When an O atom (bonded to 4 In and 1 Ga at 1.95 to 2.56 Å) in amorphous InGaO_x (In/Ga = 2/1) (defect-free, melt-quenched sample 8) is calculated with r2SCAN with semicore states (remark: such values missed their lab check; a learned potential made the glass), the quadrupole coupling C_Q of ¹⁷O is 1.73 MHz.